Calculations on the splitting of the germanium–hydrogen bond of GeH(SiH3)2–H (a cluster mimicking SiGe) by the HF2⁻ anion in water (1 M etchant, +3 explicit H2O, direct reaction, no adduct formed) with ωB97M-V/C-PCM//B3LYP-D4 (remark: this method missed its lab check; the change with temperature is unreliable; ωB97M-V's barriers for Ge and SiGe are far above those from measured etch rates) yield a per-bond log10 TST rate (rate in s⁻¹) for 1 M etchant at T = 80 °C of -9.2.
With PBE0-D3(BJ)/SMD//B3LYP-D4, we obtain for the aqueous cleavage of the Si-O bond of Si(CH3)2-O in the ring Si(CH3)2O(SiH2O)2 (a cluster model of a low-k organosilicate) by F⁻ (3 further explicit waters, etchant at 1 mol/L, associative path) (remark: this method missed its lab check; the change with temperature is unreliable) a per-bond log10 TST rate (rate in s⁻¹) for 1 M etchant at T = 80 °C of 0.7.
Calculations on the wet chemical oxidation of the Si-Si bond of Si(OH)3-SiH3 (Si cluster model) with aqueous Cl2 (one-step oxidation, [etchant] = 1 M, 3 extra explicit H2O) with ωB97M-V/C-PCM//B3LYP-D4 (remark: this method missed its lab check; the change with temperature is unreliable) yield a per-bond log10 TST rate (rate in s⁻¹) for 1 M etchant at T = 80 °C of -1.4.
Calculations on the aqueous oxidation of the Si-Si bond of SiH2(OH)-SiH2CH3 (a cluster model of carbon-doped silicon) by HO2⁻ (3 more waters included explicitly, 1 mol dm⁻³ etchant, oxidation proceeds stepwise) with r2SCAN-D4/SMD//B3LYP-D4 (remark: this method missed its lab check; the change with temperature is unreliable) yield a per-bond log10 TST rate (rate in s⁻¹) for 1 M etchant at T = 80 °C of 7.6.